CaY<sub>2</sub>TiP<sub>4</sub> (space group P2/m)
functional: DFT (PBEsol)
density of states within about 0.4 eV of the Fermi level: 0.222 states/eV per atom

SrYZn<sub>2</sub>Ga<sub>2</sub> (space group C2/m), La on the Sr site, 1 out of 4
functional: r²SCAN+SOC
substitution energy: -0.27 eV

Mg<sub>2</sub>HgS<sub>3</sub> (space group Fdd2), (010) surface, film thickness 12.1 Å
functional: DFT (PBEsol)
ionization energy: 6.31 eV

MgTaRuIr (space group F-43m), (110) surface, film thickness 6.6 Å
functional: DFT-LDA
remark: doubtful: it includes the strain energy of another functional's geometry
surface energy: 2.82 J/m2

GaAl<sub>2</sub>P<sub>2</sub>Sb (space group Cm), (010) surface, film thickness 4.0 Å
functional: DFT (r2SCAN)
electron affinity: 3.62 eV

La<sub>2</sub>Y<sub>4</sub>Sn<sub>3</sub>O<sub>2</sub> (space group I4/mmm), (101) surface, film thickness 9.1 Å
functional: DFT (PBEsol)
density of states within about 0.2 eV of the Fermi level: 0.721 states/eV per atom

IrRh<sub>2</sub>CoAl<sub>4</sub> (space group R-3m)
functional: hybrid DFT (HSE06)
remark: doubtful: it includes the strain energy of another functional's geometry
energy of formation: -1.07 eV/atom

CsKNa2Te2 (space group P4mm), neutral Ne interstitial, 24-atom cell, from the pure elements
functional: hybrid DFT (HSE06)
remark: doubtful: it includes the strain energy of another functional's geometry
defect formation energy: 0.31 eV

In6AlSb7 (space group R3), neutral Sb interstitial, 42-atom cell, from the pure elements
functional: SOGGA
remark: doubtful: it includes the strain energy of another functional's geometry
defect formation energy: 1.97 eV

Sr<sub>2</sub>RuGa<sub>3</sub> (space group P6<sub>3</sub>/mmc), (10-10) surface, film thickness 9.9 Å
functional: DFT (r2SCAN)
theoretical band gap: 0.00 eV

Ba<sub>2</sub>CaMoO<sub>6</sub> (space group C2/m), (010) surface, film thickness 11.7 Å
functional: HSE12s+SOC
theoretical smallest direct gap: 3.715 eV

Rh<sub>5</sub>Si<sub>3</sub> (space group Pbam), (010) surface, film thickness 5.1 Å
functional: DFT (r2SCAN)
mean distance to the nearest neighbour: 2.353 Å
distance between the film's outermost nuclei: 4.214 Å
shortest distance between two atoms: 2.292 Å

CuInSTe (space group Cc), (010) surface, film thickness 4.1 Å
functional: HSE03
remark: doubtful: it includes the strain energy of another functional's geometry
surface energy: 0.28 J/m2

V<sub>2</sub>Si<sub>2</sub>O<sub>7</sub> (space group Fd-3m)
functional: DFT (r2SCAN)
lattice constant a: 9.115 Å

Y<sub>3</sub>Sc<sub>2</sub>InN<sub>6</sub> (space group C2), Sr on the Y site (site 1 of 3), 1 out of 9
functional: DFT (PBEsol)
theoretical widest gap near the Fermi level: 0.730 eV
theoretical gap between filled and empty levels: 0.000 eV

ordered InP<sub>0.5</sub>Sb<sub>0.5</sub> (space group Cm), (010) surface, film thickness 10.9 Å
functional: HISS+SOC
theoretical band gap: 1.48 eV